* SrCa2Au3 (space group Cmmm, #65): DFT (r2SCAN) imaginary dielectric function ε2 (interband only) at 0.5 eV 32, imaginary dielectric function ε2 (interband only) at 0.75 eV 8.9, imaginary dielectric function ε2 (interband only) at 1 eV 4.9, imaginary dielectric function ε2 (interband only) at 1.25 eV 4.0, imaginary dielectric function ε2 (interband only) at 1.5 eV 3.7, imaginary dielectric function ε2 (interband only) at 2 eV 3.4
* Pd2Pt5Sn (space group Pbam, #55): DFT (r2SCAN) EFG Vzz (Pd) -3.18 ×10²¹ V/m², asymmetry parameter of the electric field gradient at Pd 0.55, absolute value of the nuclear quadrupole coupling constant of palladium 50.8 MHz, highest Pd NQR frequency 14.5 MHz, EFG Vzz (Sn) -4.14 ×10²¹ V/m², asymmetry parameter of the electric field gradient at Sn 0.23
* MnTi3O8 (space group P63mc, #186): r2SCAN+U absolute value of the nuclear quadrupole coupling constant of titanium 21.4 MHz, highest Ti NQR frequency 4.45 MHz
* Ir6InB5 (space group C2/m, #12): DFT (r2SCAN) optical absorption per unit volume of a small spherical particle in water between 400 and 700 nm 12 μm²/μm³, optical absorption per unit volume of a small spherical particle in water between 700 and 1350 nm 4.8 μm²/μm³
* MnNi3 (space group Cmmm): DFT (r2SCAN) real part of the dielectric constant at a wavelength of 633 nm -4.9, dielectric loss factor ε″ at 633 nm wavelength 18
* MgHfO3 (space group R3c, #161): DFT (r2SCAN) ab-plane hole mass 3.1 mₑ, effective mass of holes in the c direction 3.6 mₑ
* Rb2PtF4 (space group P4/mmm, #123): r2SCAN shifted to the HSE06 gap direct absorption edge (α = 1 μm⁻¹) 5.67 eV, calculated absorption onset energy minus bandgap 1.61 eV, direct absorption edge (α = 10 μm⁻¹) 5.79 eV, direct absorption coefficient at 589 nm 0.00 per μm, ideal PCE at 0.5 μm absorber thickness (direct transitions only) 0.0 %
* C14H13N5O5S (space group P-1): r2SCAN+rVV10 volume per atom 9.4 A^3/atom